wurtzite AlN (P63mc), H replacing N, net charge +2 e by HSE06 -> radial distance R of the 3 nearest Al atoms from H 2.02 Å, H–Al bond-stretching stiffness for each of the 3 Al atoms closest to H -0.7 eV/Å², distance between H and its 4th closest Al neighbour 2.61 Å, bond-stretching force constant k between H and its 4th closest Al atom -1.0 eV/Å²